First-principles data

Formula  Symmetry  Method  Result
Cd2Hg6K3S12V  I222  r²SCAN+rVV10  theoretical density 5.21 g/cm3; energy above the convex hull of competing phases 117 meV per atom; cohesive energy of the solid 2.75 eV/atom
Ag4Ba3  Immm  r²SCAN+rVV10  theoretical density 6.08 g/cm3; energy above the convex hull of competing phases 13 meV per atom; cohesive energy of the solid 3.00 eV/atom; Fermi-level density of states 0.70 per eV per atom